Calculated properties

When the (11-2) surface plane of Cr2GaNaO8 [#12] (terminated by O over O, from the bulk band edges) is calculated with HSE06 hybrid DFT, the electron affinity (EA) is 5.35 eV. We ran r²SCAN with HSE06 band edges on the H vacancy in rock-salt HLi and found that its charge-state transition level (+/0) referenced to the VBM is 2.82 eV and its charge-state transition level (+/0) under the CBM is 1.15 eV. When a random alloy of (Bi0.6335As0.3665)2Te3 [#166] is calculated with r²SCAN+rVV10, the formation energy per atom is -0.15 eV/atom. We ran r²SCAN with HSE06 band edges on Cl on O's site in tetragonal SrSnO3 [I4/mcm] (site 4a at 0 0 0.25, in the growth that favours it most) and found that its formation energy (E_F = E_g/2) is 1.51 eV. We ran r2SCAN meta-GGA on the neutral Ta vacancy in O7Sr2Ta2 [#36] (site 4a at 0 0.34 0.49, Ta-rich) and found that its formation enthalpy is 14.68 eV. We ran r2SCAN meta-GGA on the (110) surface plane of In4Rh2Sc5 [#55] (terminated by In over In and Rh) and found that its electron work function is 4.12 eV. When the (152) surface plane of CdSSe4Zn4 [#44] (terminated by CdSSe4Zn4 over CdSSe4Zn4, from the bulk band edges) is calculated with r2SCAN meta-GGA, the ionization potential (IP) is 6.02 eV. When a substitutional Li impurity at the Ca site in AlCa3N3 [#14] (site 4e at 0.35 0.72 0.8) is calculated with HSE06 hybrid DFT (remark: further charges may be stable), the charge-state transition level (+/0) referenced to the VBM is 0.07 eV, the charge-state transition level (+/0) under the CBM is 3.57 eV, the charge-state transition level (0/-) referenced to the VBM is 0.51 eV and the charge-state transition level (0/-) under the CBM is 3.13 eV. We ran r²SCAN+rVV10 on a random alloy of CuIn0.1Al0.9Te2 [#122] and found that its atomic volume is 27.3 A^3/atom. When the (101) surface plane of Hf2NiRuSb2 [#122] (terminated by half a plane of HfSb over Ru, HfSb and Ni, from the bulk band edges) is calculated with r2SCAN meta-GGA, the ionization potential (IP) is 4.04 eV. When Li in an interstitial position in 1T-S2Zr (in the growth that favours it most) is calculated with r²SCAN+rVV10 with HSE06 band edges, the formation energy (E_F = E_g/2) is -0.55 eV. We ran HSE06 hybrid DFT on a substitutional P impurity at the Si site in N2OSi2 [#36] (remark: some electrons of P_Si(-3) may be the host's own; shallow levels aren't counted) and found that its q_min (most negative stable charge) is -3 e. We ran r²SCAN with HSE06 band edges on Ba vacancy in BaY4Si5O17 [P21/m] and found that its emission linewidth at 300 K for electron capture by the -1 charge state is 0.79 eV. When N on S's site in YPS [Pnma] (site 4c at 0.01 0.25 0.32, in the growth that favours it most) is calculated with r²SCAN with HSE06 band edges (remark: further charges may be stable), the charge-state +1 formation energy (E_F at the VB maximum) is 3.54 eV and the charge-state -1 formation energy (E_F at the VB maximum) is 2.82 eV. We ran r²SCAN+U on a random alloy of Ni0.5Mn0.5MoO4 [#13] and found that its average nearest-neighbor distance d(Ni–O) is 2.08 angstrom and its average nearest-neighbor distance d(Mn–O) is 2.14 angstrom. When HgS (phase not stated) is measured, the ionisation energy is 5.9 eV (photoelectric threshold). When the (10-12) surface plane of cinnabar (HgS) [#154] (terminated by S over Hg, from the bulk band edges) is calculated with HSE06 hybrid DFT, the ionization potential (IP) is 6.45 eV.